ZnIn2SnP4 [I-42m], substitutional Mn on the In site (MnIn) by the study of a defect (r²SCAN, along one configuration coordinate) => width of the defect's emission band at half its height, at 300 K 0.20 eV, defect's Huang-Rhys factor 4.3